Compound  Space group  Functional  Remark  E_surf [J m⁻²]
(20-1) Nb3BiNa11KO16 surface  Cm  r2SCAN  may be polar  0.51